the reaction MoOF3* → MoF3* + O* on Mo(110) by harmonic transition-state theory on r2SCAN+rVV10//rev-vdW-DF2 (remark: the same calculation in rev-vdW-DF2 missed its lab check on barriers; the saddle has no imaginary mode on a rigid slab; an earlier saddle may be higher) -> log10 of the forward rate constant in s⁻¹ (200 °C) 9.3, log10 of the forward rate constant in s⁻¹ (300 °C) 9.9, log10 of the forward rate constant in s⁻¹ (400 °C) 10.3, log10 of the backward rate constant in s⁻¹ (300 °C, per site at unit coverages) 5.6
CH2C(O)CHCC(C)CC* → CHC(O)CHCC(C)CC* + H* on Ru(10-11) by harmonic transition-state theory on r2SCAN+rVV10//rev-vdW-DF2 (remark: the same calculation in rev-vdW-DF2 missed its lab check on barriers) -> log10 of the forward rate constant in s⁻¹ (200 °C) 8.6, log10 of the forward rate constant in s⁻¹ (300 °C) 9.3, log10 of the forward rate constant in s⁻¹ (400 °C) 9.9, log10 of the backward rate constant in s⁻¹ (300 °C, per site at unit coverages) 6.9